DFT results

## monoclinic PtSTe [P21/m], (010) slab, 13.6 Å film
DFT-PBEsol results
surface formation energy: 0.97 J/m²

## Co5Ga4Al [P4/mmm], (110) surface, 8.0 Å film
hybrid DFT (HSE06) results
work function: 4.78 eV

## CaI2, Se-on-I substitution (Se_I) in a sheet, 1 in 24
DFT-PBEsol results
ionization potential: 6.49 eV

## tetragonal U2SbN2 [I4/mmm]
hybrid DFT (HSE06) results
net magnetization: 0.61 Bohr magnetons per atom

## tetragonal Ti2V2Ir [I4/mmm], (110) slab, 6.4 Å film
DFT-PBEsol results
surface formation energy: 2.54 J/m²

## monoclinic TaWMo2Se8 [Cm]
GFN1-xTB (tight binding) results
N(E) within ~0.4 eV of EF: 0.393 states/eV per atom

## Sc2Ag2Ti2Se5S3 [Cm]
DFT-PBEsol results
volume: 21.6 Å³/atom

## CrTiSiN [R3m]
hybrid DFT (HSE06) results
calculated VBM–CBM gap: 0.00 eV

## tetragonal Ti3CN2 [P4/nmm], (100) slab, 7.5 Å film
DFT (r2SCAN) results
N(E) within ~0.2 eV of EF: 0.407 states/eV per atom

## hexagonal MgSn5 [P-62m], (10-10) slab, 4.9 Å film
rev-vdW-DF2 results
remark: doubtful
N(E) within ~0.2 eV of EF: 0.737 states/eV per atom

## TiTaNb2C3 [R3m]
PET-OMat-S (machine-learned potential) results
volume: 12.3 Å³/atom

## ScCuOS [R-3m], (11-20) surface, 7.2 Å film
DFT-PBEsol results
calculated minimum direct band gap: 1.093 eV

## orthorhombic WP2 [Cmc21], Li-on-W substitution (Li_W), 25% Li
SCAN results
N(E) within ~0.4 eV of EF: 0.231 states/eV per atom

## triclinic BaMnP2O7 [P-1]
DFT (r2SCAN) results
largest on-site spin moment: 4.341 μB

## tetragonal Pb7SnS8 [P4/mmm], P-on-S substitution (P_S) (site 3 of 4), 1 in 16
AM05 results
remark: doubtful: it includes the strain energy of another functional's geometry
ΔE_sub: 1.57 eV

## cubic Cu3AsS4 [P-43m], Co-on-Cu substitution (Co_Cu), 1 in 12
SevenNet-l3i5 (machine-learned potential) results
ΔE_sub: -0.11 eV